Simulation summary

Si on In's site near the interface of amorphous HfO2 on amorphous In2O3, 3.1 Å into the amorphous In2O3 from interface 1 by r2SCAN (remark: one site in one model; shallow levels aren't counted; includes a wider rearrangement of the stack) → stable charge state q at E$_{F}$ = E$_{V}$ (amorphous In$_{2}$O$_{3}$) 3 e, stable charge state at the CBM of amorphous In$_{2}$O$_{3}$ 1 e